GGA-PBEsol run on wurtzite GaN doped with 41.7% Sc on the cation sites, (0001) monodomain film, in-plane biaxial strain -3%, a single quasi-random Ga₂₈Sc₂₀N₄₈ configuration (remark: not checked against measurements) finished: piezoelectric stress coefficient e33 = 0.87 C m⁻², piezoelectric stress coefficient e31 = -0.63 C m⁻², piezoelectric stress coefficient e15 = -0.43 C m⁻², e31,f = -1.06 C m⁻²
harmonic transition-state theory on optB88-vdW//rev-vdW-DF2 run on splitting of SiCl₂N(CH₃)₂* into N(CH₃)₂* and SiCl₂* on the Mo₃Si(110) surface with silicon as the outermost layer (remark: the same calculation in rev-vdW-DF2 missed its lab check on barriers) finished: lg(k_fwd/s⁻¹) at 200 °C = 7.1, lg(k_fwd/s⁻¹) at 300 °C = 8.2, lg(k_fwd/s⁻¹) at 400 °C = 9.0, log10(k_rev/s⁻¹) at 300 °C, per site at unit coverages = 10.8